When ZrSiO$_4$ (P2/c, #13) (at 3 GPa) is calculated with PBE0@PBE, the computed energy gap is 6.19 eV. In the lab, ZrSiO4 (body-centred tetragonal, I41/amd) at ambient pressure shows a band gap of 6.5 eV (approximate). When NiCo2S4 (Fd-3m) is calculated with optB86b-vdW, the near-Fermi-level density of states (DOS, window half-width ≈ 0.4 eV) is 0.522 states/eV per atom. We ran GFN1-xTB (tight binding) on GeSi$_5$ (I$\bar{4}$m2, #119) (-1.5% biaxial strain in the (110) plane, other dimensions held) (remark: without LO-TO splitting) and found that its maximum zone-center phonon frequency (no LO-TO splitting) is 466 1/cm. When TaReS$_2$Te$_2$ (Imm2, #44) (+3% biaxial strain in the (010) plane) is calculated with DFT (r2SCAN), the near-Fermi-level density of states (DOS, window half-width ≈ 0.4 eV) is 0.474 states/eV per atom, the E$_{strain}$ is 13.67 meV atom⁻¹ and the average in-plane stress (σ$_{xx}$ + σ$_{yy}$)/2 (tensile > 0) is 2.949 GPa. We ran DFT (r2SCAN) on LiOH (R3m, #160) (-1.5% uniaxial strain along [0001]) and found that its E$_{strain}$ is 0.563 meV atom⁻¹ and its axial stress under uniaxial loading (tensile positive) is -1.582 GPa. When K$_2$TlAlBr$_6$ (Fm$\bar{3}$m, #225) is calculated with PET-OMat-S (machine-learned potential), the atomic volume is 36.6 Å³ per atom. We ran DFT (LDA) on CoNiTaSi (P4mm) and found that its atomic volume is 12.1 Å³ per atom. When ordered Sn$_{0.3}$Si$_{0.7}$ (R3m, #160) is calculated with DFT (LDA), the bulk modulus B$_0$ is 76 GPa. We ran DFT (PBE) on NaCo3B (P6/mmm) and found that its lattice constant a is 5.170 angstrom and its lattice parameter c is 5.025 angstrom. We ran MACE-MPA-0 (machine-learned potential) on HgSiNAs (P3m1, #156) and found that its heat of formation is 0.15 eV per atom. We ran PET-OMat-S (machine-learned potential) on C15 HfW$_2$ (Fd$\bar{3}$m, #227) (+3% uniaxial strain along [111]) and found that its E$_{strain}$ is 12.58 meV atom⁻¹ and its axial stress under uniaxial loading (tensile positive) is 7.458 GPa. We ran DFT (r2SCAN) on Cu$_2$InGaO$_4$ (P$\bar{3}$m1, #164) and found that its mass density is 6.356 g/cm3, its average distance from each atom to its closest neighbor is 1.902 angstrom, its lattice constant a is 3.132 angstrom, its lattice parameter c is 11.55 angstrom and its average distance from the Ga site to its 6 nearest neighbors is 2.043 angstrom. When Zr$_2$VRu$_3$Si$_3$ (Amm2, #38) (+1.5% uniaxial strain along [001]) is calculated with DFT (PBEsol), the near-Fermi-level density of states (DOS, window half-width ≈ 0.2 eV) is 0.646 states/eV per atom, the spin polarization near E$_F$ is 10.75 %, the E$_{strain}$ is 2.680 meV atom⁻¹ and the axial stress under uniaxial loading (tensile positive) is 3.751 GPa. When rock-salt InN (Fm$\bar{3}$m, #225) is calculated with WC, the longitudinal wave velocity of the polycrystalline aggregate is 6.063 km/s, the aggregate shear-wave velocity V$_S$ is 3.477 km/s and the Debye temperature from elastic constants is 493.4 K. In experiments on InN (P63mc), the Debye temperature is 660 K (calorimetric, fit over narrow temperature range, heat capacity Debye fit). We ran DFT (PBEsol) on Ge$_5$Si$_9$ (R3m, #160) (remark: doubtful: it includes the strain energy of another functional's geometry) and found that its heat of formation is 0.02 eV per atom. We ran DFT (PBEsol) on In$_4$NPAs$_2$ (Cm, #8) (+0.8% biaxial strain in the (001) plane) and found that its atomic volume is 24.0 Å³ per atom.